Simulation summary

compound; space group; method; result
AlBr₃NS; No. 14; r2SCAN+rVV10; "mh* at 3° from [101] 1.7 m₀; b-axis hole effective mass 4.0 m₀; mh* at 14° from [101̄] 4.0 m₀"
AsCl₃F₂Rb₂; No. 2; r2SCAN+rVV10; "mh* (7° from a) 2.7 m₀; effective mass of holes at 7° to the ac-plane normal 2.9 m₀"
CrCsP₂S₃Se₄; No. 5; r2SCAN+rVV10; "hole effective mass mh* at 4° from the (100) normal 2.3 m₀; effective hole mass along a direction tilted 4° from the c axis 9.1 m₀; b-axis hole effective mass 23 m₀"
Br₁₂Pb₅Sn; No. 12; r2SCAN+rVV10; "effective hole mass mh along the reciprocal axis a* 3.0 m₀; b-axis hole effective mass 3.3 m₀; hole effective mass along the c axis 15 m₀"
K₂NpPuSe₄; No. 10; r2SCAN+rVV10; "b-axis hole effective mass 0.34 m₀; mh* (5° from a) 3.1 m₀; effective mass of holes at 5° to the ab-plane normal 21 m₀"
GeO₅PdSr; No. 15; r2SCAN; "hole effective mass along the c axis 0.84 m₀; b-axis hole effective mass 10 m₀; effective hole mass mh along the reciprocal axis a* 21 m₀"
Pr3Si2S8Cl; C2/c; r2SCAN; "mh* (5° from a) 1.5 m₀; b-axis hole effective mass 2.9 m₀; effective mass of holes at 5° to the ab-plane normal 4.8 m₀"
AlO₆ScZn₃; No. 160; r2SCAN; in-plane (ab) hole effective mass 1.6 m₀
Cl₆CsMnRu; No. 149; r2SCAN+U+rVV10; "in-plane (ab) hole effective mass 7.5 m₀; hole effective mass along the c axis 39 m₀"
B₅CdLaO₁₀; No. 14; r2SCAN; "effective hole mass mh along the reciprocal axis a* 8.7 m₀; b-axis hole effective mass 11 m₀; hole effective mass along the c axis 15 m₀"
AlCdCl₆In; No. 149; r2SCAN+rVV10; "in-plane (ab) hole effective mass 1.1 m₀; hole effective mass along the c axis 0.51 m₀"
Cs₃CuK₂P₂; No. 166; r2SCAN+rVV10; "in-plane (ab) hole effective mass 2.3 m₀; hole effective mass along the c axis 1.1 m₀"
Rb₂SSe₂Zn₂; No. 12; r2SCAN+rVV10; "b-axis hole effective mass 0.46 m₀; effective mass of holes at 18° to the ab-plane normal 3.6 m₀"
Mg₃N₂; No. 194; r2SCAN; "in-plane (ab) hole effective mass 2.4 m₀; hole effective mass along the c axis 48 m₀"
Cl₃H; No. 2; r2SCAN+rVV10; "hole effective mass mh* at 24° from the (100) normal 1.6 m₀; mh* at 16° from [11̄1̄] 3.5 m₀; effective mass of holes at 18° to the ab-plane normal 23 m₀"
C₄H₁₀O; No. 1; r2SCAN+rVV10; "mh* (3° from a) 5.4 m₀; mh* at 12° from [011̄] 48 m₀"
Br₄Cl₂Rb₂Ru; No. 12; r2SCAN+rVV10; "b-axis hole effective mass 1.7 m₀; mh* at 22° from [101] 36 m₀"
AuK₂Rb₃Sb₂; No. 166; r2SCAN+rVV10; "in-plane (ab) hole effective mass 3.2 m₀; hole effective mass along the c axis 1.1 m₀"
MnRhSe₄V; No. 1; r2SCAN; "mh* at 11° from [11̄1̄] 1.1 m₀; mh* at 6° from [011̄] 3.0 m₀; hole effective mass mh* at 18° from the (100) normal 5.0 m₀"
ordered Rb₀.₅Na₀.₅LaBr₄; No. 10; r2SCAN+rVV10; "mh* at 19° from [101] 7.1 m₀; mh* at 20° from [101̄] 22 m₀; b-axis hole effective mass 22 m₀"
PtS; P42/mmc; r2SCAN; "in-plane (ab) hole effective mass 0.62 m₀; hole effective mass along the c axis 2.8 m₀"
BaBeHP; No. 156; r2SCAN; "in-plane (ab) hole effective mass 1.0 m₀; hole effective mass along the c axis 2.2 m₀"
Tb(OH)2Br; P21/m; r2SCAN+rVV10; "mh* (3° from a) 0.62 m₀; b-axis hole effective mass 2.8 m₀; effective mass of holes at 3° to the ab-plane normal 9.4 m₀"
Cl₆FrI; No. 166; r2SCAN+rVV10; "in-plane (ab) hole effective mass 2.0 m₀; hole effective mass along the c axis 0.89 m₀"